## rhombohedral TaBe3 (R-3m)
r2SCAN results
frequency-pressure slope of the highest phonon mode: 5.7 cm-1/GPa
mode gamma of the highest-energy phonon: 1.35
minimum phonon Gruneisen parameter with a low-frequency cutoff of 50 cm-1: 1.01
K: 170 GPa